Formula  Symmetry  Theory  Formation enthalpy [eV atom⁻¹]
Al2Zn3Se6  C2, monoclinic  r²SCAN+rVV10  -0.9
Hf3AlN  Cmcm  r2SCAN  -1.1
KMo3Te3  P63/m  r²SCAN+rVV10  -0.6
NbTe2  P-6m2, hexagonal  rev-vdW-DF2  -0.4
Sc4As3Se  Cmmm, orthorhombic  PBEsol  -1.5
OsPbBa2O6  C2/m, monoclinic  r2SCAN  -2.0
Co2UEr2  C2/m, monoclinic  r2SCAN  -0.2
Sc4O4S3  Amm2, orthorhombic  r²SCAN+rVV10  -3.0